Calculated properties

| crystal | space group | system | theory | remark | substitutional energy [eV] |
|---|---|---|---|---|---|
| rhombohedral Hf3Zr3NbN8 | R-3m, #166 | tungsten dopant on a zirconium site, 1-in-6 replacement | GGA-PBEsol | - | 3.4 |
| B2 RuAl | Pm-3m, #221 | bismuth dopant on a ruthenium site, 1-in-16 replacement | HSE | - | 1.5 |
| Ni3Sb2As2 | P21/c | Ag substituting for Ni (8-fold site), 1 in 12 | TM | doubtful: it includes the strain energy of another functional's geometry | 1.7 |
| Bi4Si3O12 | I-43d | Cd substituting for Bi, 1 in 8 | HSE | doubtful: it includes the strain energy of another functional's geometry | 2.9 |